Computed values

compound & space group & method & static dielectric constant & observed \\
\hline
barium lanthanum titanium oxide BaLa4Ti4O15 & No. 158 & HSE & 74.4 & BaLa4Ti4O15 (phase not stated): static permittivity 44.1 (ceramic, microwave frequency) \\
Fe3CrV4O16 & P2/m & r2SCAN+U, with HSE06's ε∞ & 12.9 & - \\
strontium manganese hafnium oxide Sr2MnHfO6 & No. 87 & r2SCAN, with HSE06's ε∞ & 26.6 & - \\
NaAlSi2O6 jadeite & - & r²SCAN & 7.1 & static permittivity 10 (jadeite, 298 K) \\
NaCl-type baria & - & r2SCAN0 & 43.9 & static permittivity 34 (rocksalt) \\
Bi2Ga4O9 & Pbam & r2SCANh & 17.5 & - \\
dimagnesium silicate (Mg2SiO4) & No. 36 & r2SCAN0 & 13.9 & Mg2SiO4 (forsterite, Pnma): static permittivity 6.2 (at 1 MHz) \\
Al2SbP & No. 115 & HSEsol & 10.6 & - \\
potassium copper niobium sulfide K2CuNbS4 & No. 70 & HSEsol & 8.2 & - \\
RbO3 & P21/c & r2SCAN, with HSE06's ε∞ & 5.3 & - \\
Sr6CaSn(BO3)6 & No. 148 & r2SCANh & 10.5 & - \\
magnesium zinc selenide Mg3ZnSe4 & No. 31 & r2SCANh & 7.2 & - \\